Computed values

| Compound | Symmetry | System | Method | Remark | Result | expt. |
|---|---|---|---|---|---|---|
| coincidence interface of Ir(111) with bcc Ta(110) | - | 6:5 coincidence cell, rotation angle 19.5°, Ta strained by 0.8% and -1.3% | r²SCAN | this method missed its lab check; an idealized interface | work of adhesion 5.70 J/m² | - |
| gaseous ZrI⁻ | - | triplet, anion of: zirconium monoiodide | ωB97X-D3(BJ) | - | Hirshfeld charge on the Zr atom -0.57 e; Hirshfeld charge on the I atom -0.43 e; Hirshfeld spin population on the Zr atom 1.93; Hirshfeld spin population on the I atom 0.07 | - |
| gaseous MoO(acac) | - | name: (acetylacetonato)oxomolybdenum | B2GP-PLYP-D3(BJ)//ωB97X-D3(BJ) | a ground state's spin is unsure | electronic energy of the quartet relative to the doublet 0.17 eV | - |
| ZB InP | - | oxygen substitutional on phosphorus paired with a vacant indium site, lowest formation energy configuration for each q | r²SCAN | - | lowest principal value of the elastic dipole (positive if it expands the crystal) (charge -2, Fermi level at the valence band top) -16.5 eV; middle principal value of the elastic dipole (positive if it expands the crystal) (charge -2, Fermi level at the valence band top) -16.5 eV; highest principal value of the elastic dipole (positive if it expands the crystal) (charge -2, Fermi level at the valence band top) -9.9 eV | - |
| reaction Mo(HN(CH3)2)(N(CH3)2)2N* → Mo(N(CH3)2)2N* + HN(CH3)2* on Mo/N-terminated β-Mo2N(001) | - | - | harmonic transition-state theory on rev-vdW-DF2 | this method missed its lab check on barriers; only an estimate, as no saddle converged | log10 of the forward rate constant in s⁻¹ (200 °C) 0.6; log10 of the forward rate constant in s⁻¹ (300 °C) 3.0; log10 of the forward rate constant in s⁻¹ (400 °C) 4.8; log10 of the backward rate constant in s⁻¹ (300 °C, per site at unit coverages) -1.1 | - |
| first intermediate in the aqueous cleavage of the Si-O bond of SiH3-OH by HF | - | 3 further explicit waters, etchant at 1 mol/L, associative path; at this point: adduct | B3LYP-D4/C-PCM | - | Si-O distance (bond to the leaving group) 1.871 Å; Si-F distance (new bond) 1.770 Å; angle between the new bond and the bond to the leaving group 177 degrees | - |
| gaseous YCl3(NH3)⁺ | - | doublet, cation of: amminetrichloroyttrium | ωB97X-D3(BJ) | - | zero-point energy 1.127 eV; lowest harmonic wavenumber 18 cm-1; highest harmonic wavenumber 3539 cm-1 | - |
| Ta3N5 | Cmcm | interstitial Si, with the pure elements as reservoirs | r2SCAN with HSE06 band edges | a lower state may be missing; not checked against measurements | formation energy with Fermi level in mid gap -1.50 eV; most stable charge with Fermi level in mid gap 4 e | - |
| VSi2 | P6222 | free-standing 0.42 nm thick (0001) film, 2-atomic-layer-thick film | PBEsol on rescaled r2SCAN geometries | this method missed its lab check on elements' work functions | work function 4.35 eV | - |
| SnS-structured monolayer SnSe | - | armchair-direction strain of +4%, laterally clamped, geometry optimization from a polar state | GGA-PBEsol | not checked against measurements | 2D stress along the armchair axis (positive if tensile) 1.06 N/m; 2D stress along the zigzag axis (positive if tensile) 0.82 N/m | - |
| a-InGaZnO4 functionalized with OH at 6.9 groups/nm² | - | Hf atom (bonded to 4 N, and to O of the surface) of intact adsorbed Hf(NMe2)4, at a coverage of 0.86/nm² | PBEsol ΔSCF on r2SCAN+rVV10 geometries | its lab check passed, but had no case like this; one small patch, and a learned potential made the glass; the surface is metastable, as it has a lower form; its calibration, in a metal, may not carry over; less sure for a transition metal in a compound | core-level Hf 4f7/2 binding energy (from the vacuum level of the adsorbate-free surface, calibrated to one measured line) 19.87 eV | - |
| Si–Si bond cleavage by water in the Si cluster model SiH(SiH3)F-SiH3 in the aqueous phase | - | associative reaction in pure water with 3 more waters included explicitly | r2SCAN-D4/SMD//B3LYP-D4 | this method missed its lab check; the change with temperature is unreliable | log10 of the Eyring rate per bond in s⁻¹ (80 °C, in pure water) -0.6; log10 of the Eyring rate per bond in s⁻¹ (160 °C, in pure water) 0.5 | - |
| gaseous Ir(NH2) | - | name: amidoiridium | ωB97M-V//ωB97X-D3(BJ) | not checked against measurements | adiabatic ionization energy 8.05 eV; vertical electron affinity 0.66 eV; adiabatic electron affinity 0.89 eV; anion vertical detachment energy 1.05 eV | - |
| an isolated pair of neutral Al and Tc atoms | - | lowest electronic state found | scalar-relativistic r2SCAN | - | highest occupied orbital energy (1.1 Å apart) -3.63 eV; highest occupied orbital energy (1.2 Å apart) -3.91 eV; highest occupied orbital energy (1.3 Å apart) -3.58 eV; highest occupied orbital energy (1.4 Å apart) -3.17 eV; highest occupied orbital energy (1.5 Å apart) -3.88 eV; highest occupied orbital energy (1.6 Å apart) -3.99 eV | - |
| 4H-SiC | - | antisite silicon on the carbon sublattice paired with a vacant carbon site, 4H polytype, charge +2, on the C site with 4 Si at 1.89 Å, atom: Si with 3 C at 1.81 Å, 2.2 Å from the defect | PBEsol ΔSCF on r2SCAN geometries | such values missed their lab check; the frozen core may make Si's shifts 10 to 20% too large | core-level Si 2p binding-energy shift (relative to the same site in the perfect crystal) 1.22 eV; core-level Si 2p binding-energy shift (relative to the mean over Si's sites in the perfect crystal) 1.20 eV | - |
| amorphous GaZnO_x (Ga/Zn = 1/1) | - | Zn atom (with a share of the trapped electrons; neighbours O at 1.94, 2.08 and 2.14 Å; nearest metal Zn at 2.49 Å; 3.65 Å from the defect) at interstitial H (charge -1; as a hydroxyl; nearest metals Zn at 2.5 Å, Ga at 2.6 Å, Zn at 2.6 Å, Zn at 2.6 Å and Zn at 2.6 Å) | r²SCAN | a learned potential made the glass; it may ionize in a larger cell; metals trap two of the electrons, and in HSE06 such forms are almost never as stable as charge +1; includes a lasting rearrangement of the glass | gain of s electrons in the atom's sphere (relative to the same atom without the defect) 0.06 | - |
| neutral complex [Sn(OH)4(H2O)2] in water | - | distorted octahedral singlet complex | B3LYP-D4/C-PCM with no outer waters | - | O-H bond length of the most positive H 0.973 Å; zero-point energy 263.0 kJ/mol; coordination number of Sn 6 | - |
| the reaction Ru(cymene)(chd)* → Ru(cyclo[C(CH(CH3)2)CHCHC(CH2)CHCH])(chd)* + H* on Ru(0001) precovered with 10.1 H per nm² | - | 1.59 nm² cell, chd: 1,3-cyclohexadiene, cymene: p-cymene | harmonic transition-state theory on RPBE//rev-vdW-DF2 | the search may have missed a lower arrangement of the layer; any barrier to entering the layer is left out; may be too fast, as any rise to the separated fragments isn't counted | log10 of the reaction probability per collision from the gas (300 °C, if the layer doesn't block it) -20.7 | - |
| parallel bilayer of HfSe2 midway between AbC AbC and AbC BcA stacking | - | stacking order: bottom → top, anions: uppercase | optB86b-vdW | not checked against measurements; sensitive to the choice of valence shells | energy relative to AbC AbC stacking 30.75 meV per unit cell; interlayer spacing between the facing atomic planes 3.204 Å | - |
| gaseous butanol (BuOH) | - | C atom (bonded to 2 H and 2 C; C-C 1.51 to 1.52 Å), isolated-molecule calculation | HSE06 ΔSCF on r2SCAN+rVV10 geometries | - | core-level C 1s binding energy (from the vacuum level, calibrated to one measured line) 290.51 eV; core-level C 1s binding-energy shift (relative to C bonded to 4 H in gaseous CH4) -0.33 eV | - |
| gas-phase protolysis Ru(EtCp)(dmpd) + CH3OH → Ru(CH3O)(EtCp) + Hdmpd | - | Hdmpd: 2,4-dimethyl-1,3-pentadiene, dmpd: 2,4-dimethylpentadienyl | r2SCAN-D4//ωB97X-D3(BJ) | the same calculation in ωB97M-V missed its lab check on activation energies; the saddle lies below the separated products | activation enthalpy at 298 K (from separated reactants, singlet path) 51.2 kJ/mol | - |
| (0001) facet of LaF3 | - | reaction La* + 3 F* + HCOOH(g) → La vacancy + LaF2(HCOO)(g) + HF(g) at a top La atom (originally bonded to 9 F), surface area of 1.33 nm² per cell | RPBE//r2SCAN+rVV10 | r2SCAN+rVV10 missed its lab check on which materials etch | overall reaction energy per atom removed 3.02 eV | - |
| neutral Mo atom interacting with a neutral Cd atom in vacuum | - | lowest-energy state found, separate α and β spatial orbitals | scalar-relativistic CCSD(T) | unlike r2SCAN's | net number of unpaired spins (1.5 Å apart) 2 | - |
| antipolar orthorhombic (Pbca) HfO2 with Se on 6.25% of the anion sites | - | Hf32O60Se4 supercell, zero stress | r2SCAN+rVV10 | not checked against measurements | energy relative to the polar Pca21 phase -19.4 meV per formula unit | - |
| gas-phase dissociative ionization e⁻ + InBr3(SMe2) → InBr2(SMe2)⁺ + Br + 2 e⁻ | - | - | ωB97M-V//ωB97X-D3(BJ) | not checked against measurements | thermochemical threshold energy at 0 K 10.02 eV | - |
| MoSi2 | I4/mmm | C11b structure | RPBE | - | lattice constant a 3.230 Å; lattice constant c 7.899 Å | a = 3.2, c = 7.85 Å (tetragonal) |
| cleavage of the Ge–O bond in GeH3-OH by aqueous HCl | - | associative reaction path, 1 M etchant as a preformed complex, 3 added explicit waters | ωB97M-V/C-PCM//B3LYP-D4 | this method missed its lab check; no saddle was found, so a constrained structure stands in for it | Gibbs energy of the second transition state relative to the separated reactants (Ge-O breaks, 25 °C) 2.4 kJ/mol | - |
| inward transport of boron atoms at the (111)-oriented iridium surface | - | 1.7 × 10¹⁴ B atoms/cm², migration from the most favorable site no deeper than 2.15 Å to the most favorable one 2.15–4.3 Å deep | rev-vdW-DF2 | not checked against measurements | rate prefactor (300 °C) 1e+13 s⁻¹ | - |
| bare (111) face of copper | - | reaction [C5H7O2]* + HfI4 → I* + [C5H7O2]HfI3* at a full inhibitor layer of acetylacetone (enol) (bound by Hacac → C5H7O2* + ½ H2; 2.7 per nm²), 1.48 nm² periodic slab, gas held at 10 Pa | transition-state theory on optB88-vdW//r2SCAN+rVV10 | not checked against measurements; from a constrained structure, not a true saddle; the top may be a constrained point on the way into the layer; with estimated vibrations | Arrhenius activation energy of the reaction from the adsorbed state (250 °C) 0.33 eV; log10 of the rate constant of the reaction from the adsorbed state in s⁻¹ (250 °C) 8.9; log10 of the reaction probability per collision (250 °C) -3.8 | - |
| amorphous Al2O3 with 7.2 OH per nm² | - | reaction OH* + PhCOOH → C7H5O2* + H2O (PhCOOH = benzoic acid), 1.11 nm² cell, gas at 10 Pa | transition-state theory on ωB97M-V//r2SCAN+rVV10 | r2SCAN+rVV10 missed its lab check on sticking probabilities; a lower path may exist; an unconfirmed saddle; one patch of a glass that a learned potential made; the slab has a lower form; with estimated vibrations | log10 of the reverse rate constant in s⁻¹ (250 °C) 12.0; log10 of the reaction probability per collision (250 °C) 0.0 | - |
| SiO2 | P3121 | α-quartz phase, under uniaxial compressive stress along [0001] | r²SCAN | past the first instability in r2SCAN | strain energy (at 14% compressive strain) 89.6 meV/atom; strain energy (at 16% compressive strain) 116.2 meV/atom; strain energy (at 18% compressive strain) 145.0 meV/atom; strain energy (at 19% compressive strain) 159.9 meV/atom; strain energy (at 20% compressive strain) 175.1 meV/atom; strain energy (at 22% compressive strain) 206.0 meV/atom | - |
| distorted form of the adsorbate-free c-TaN(100) surface | - | surface Ta atom (bonded to H and 5 N; 0.5 Å below the adsorbate-free surface's top heavy atom) beside reacted SiHMe3 (split into C3H9Si (on N) and H (on Ta)), at a coverage of 0.65/nm² | r2SCAN ΔSCF on r2SCAN+rVV10 geometries | its lab check passed, but had no case like this; the thin slab distorts; the surface is metastable, as it has a lower form; the slab is probably too thin, so it may be 0.4 eV off; its calibration, in a metal, may not carry over; other products may be lower | core-level Ta 4f7/2 binding energy (from the Fermi level, calibrated to one measured line) 23.63 eV | - |